DFT results

Within DFT-r2SCAN, Y8Pt7As5 [P4/mmm] is found to have a calculated energy gap of 0.00 eV.
Within DFT-HSE06, NaBiGa2O6 [R3] is found to have a calculated energy gap of 1.79 eV.
Within DFT-HSE06, ferrous perrhenate [C2/m] is found to have a calculated energy gap of 2.62 eV.
NaBaBi [F-43m] was studied in DFT-r2SCAN, where its calculated energy gap equals 1.15 eV.
Within DFT-PBE, Gd2MoO4N [C2/m] is found to have a calculated energy gap of 0.70 eV.
Within DFT-HSE06, spinel CoFe2O4 [Fd-3m] is found to have a calculated energy gap of 1.69 eV.
fluorite-type barium dichloride was studied in r2SCAN0, where its calculated energy gap equals 7.87 eV.
NaFeAs2O7 [C2] was studied in r2SCAN+U, where its calculated energy gap equals 3.05 eV.
Within DFT-HSE06, silver tetrachloroaluminate [I-4] is found to have a calculated energy gap of 5.17 eV.
Sc5Mg3Rh2Cd2 [F-43m] was studied in DFT-r2SCAN, where its calculated energy gap equals 0.00 eV.
Within r2SCAN+rVV10, Tl3Mo2Br9 [P1] is found to have a calculated energy gap of 2.02 eV.
Within DFT-PBE, copper manganese arsenide [P-62m] is found to have a calculated energy gap of 0.00 eV.